DFT results

Task: estimate the DFT (r2SCAN) result for CrSbF6 [No. 148] (remark: doubtful: two programs disagree under PBEsol).
Answer: largest local magnetic moment (spin contribution) 2.560 Bohr magnetons

Q: What does SOGGA give for LiLu2RuO6 [No. 14]?
A: The largest local magnetic moment (spin contribution) is 1.915 Bohr magnetons.

Q: What does TASK give for CoGa2Se4 [No. 121] (+1.5% biaxial strain in the (001) plane, other dimensions held)?
A: The largest local magnetic moment (spin contribution) is 2.500 Bohr magnetons.

Q: What does r2SCAN+rVV10 give for CoPt3O6 [No. 65] (at 2 GPa) (remark: not the ground state)?
A: The largest local magnetic moment (spin contribution) is 2.659 Bohr magnetons.

Q: What does r2SCANh give for NiPtBr6 [No. 148] (remark: not the ground state)?
A: The largest local magnetic moment (spin contribution) is 1.591 Bohr magnetons.

Q: What does DFT (PBEsol) give for Li3UO4 [No. 139] (+3% uniaxial strain along [100])?
A: The largest local magnetic moment (spin contribution) is 0.780 Bohr magnetons, the total energy per atom referenced to zero strain is 5.447 meV/atom and the uniaxial tensile stress (negative in compression) is 5.424 GPa.

Task: estimate the WC result for BaVZnF6 [P312].
Answer: largest local magnetic moment (spin contribution) 2.683 Bohr magnetons

Q: What does DFT (r2SCAN) give for Ca2MnI6 [No. 162]?
A: The largest local magnetic moment (spin contribution) is 4.486 Bohr magnetons.

Task: estimate the HISS result for SrCuO6I [No. 149] (+1.5% uniaxial strain along [1-100], other dimensions held).
Answer: largest local magnetic moment (spin contribution) 1.147 Bohr magnetons, total energy per atom referenced to zero strain 2.144 meV/atom and uniaxial tensile stress (negative in compression) 3.372 GPa

In the lab, unstrained MnAlF5 (phase not stated) shows an ordered moment of 4.05 μB (for Mn, 1.2 K).
Q: What does DFT (PBEsol) give for MnAlF5 [Immm] (+2.4% biaxial strain in the (100) plane, other dimensions held)?
A: The largest local magnetic moment (spin contribution) is 4.335 Bohr magnetons, the total energy per atom referenced to zero strain is 10.62 meV/atom and the average in-plane stress (tensile positive) is 5.473 GPa.

Task: estimate the HSE12s result for VZr2Se3S3 [No. 1].
Answer: largest local magnetic moment (spin contribution) 1.139 Bohr magnetons

Q: What does LDA+U give for Ba2CuNiO4 [No. 12]?
A: The largest local magnetic moment (spin contribution) is 0.580 Bohr magnetons.

In experiments on MnNiO3 (R-3), the ordered moment is 2.2 μB (for Mn, neutron diffraction).
Task: estimate the MGGAC result for ilmenite-type MnNiO3 [R-3].
Answer: largest local magnetic moment (spin contribution) 2.750 Bohr magnetons

Task: estimate the DFT (PBEsol) result for Cu2InSbO6 [No. 146].
Answer: largest local magnetic moment (spin contribution) 0.667 Bohr magnetons

Q: What does hybrid DFT (HSE06) give for MnBeZn2O4 [I-42m] (-0.8% uniaxial strain along [110])?
A: The largest local magnetic moment (spin contribution) is 4.251 Bohr magnetons, the total energy per atom referenced to zero strain is 0.322 meV/atom and the uniaxial tensile stress (negative in compression) is -1.206 GPa.

Q: What does DFT (PBEsol) give for Fr2MnI2Cl4 [I4/mmm] (+1% biaxial strain in the (001) plane)?
A: The largest local magnetic moment (spin contribution) is 2.916 Bohr magnetons, the total energy per atom referenced to zero strain is 0.477 meV/atom and the average in-plane stress (tensile positive) is 0.242 GPa.

Q: What does hybrid DFT (HSE06) give for Ni2SnO4 [No. 227] (remark: not the ground state)?
A: The largest local magnetic moment (spin contribution) is 1.742 Bohr magnetons, the Voigt-Reuss-Hill Poisson ratio ν_VRH is 0.346, the polycrystalline longitudinal sound velocity is 6.465 km s⁻¹, the transverse sound velocity vt of the polycrystalline aggregate is 3.136 km s⁻¹ and the elastic Debye temperature θD is 470.3 K.

Task: estimate the rSCAN result for VInF3 [No. 221].
Answer: largest local magnetic moment (spin contribution) 2.583 Bohr magnetons

Task: estimate the mBJ result for BaRhAsO6 [No. 149] (on the lattice of BaRhSbO6).
Answer: largest local magnetic moment (spin contribution) 1.092 Bohr magnetons

Task: estimate the DFT (r2SCAN) result for SrCu2F6 [No. 162] (on the lattice of SrNi2F6).
Answer: largest local magnetic moment (spin contribution) 0.784 Bohr magnetons

Q: What does PBEsol+SOC give for ZnFeP2O7 [P1]?
A: The largest local magnetic moment (spin contribution) is 3.582 Bohr magnetons and the highest atom-resolved orbital moment mL in absolute value is 0.122 Bohr magnetons.

Task: estimate the PBEsol+U result for Cs2PuBr3Cl3 [No. 1].
Answer: largest local magnetic moment (spin contribution) 4.069 Bohr magnetons

Task: estimate the DFT (PBEsol) result for VGaF6 [R-3] (+0.75% biaxial strain in the (0001) plane).
Answer: largest local magnetic moment (spin contribution) 1.613 Bohr magnetons, total energy per atom referenced to zero strain 0.169 meV/atom and average in-plane stress (tensile positive) 0.283 GPa

Q: What does r2SCAN+rVV10 give for Li2CrOF5 [No. 8]?
A: The largest local magnetic moment (spin contribution) is 1.200 Bohr magnetons.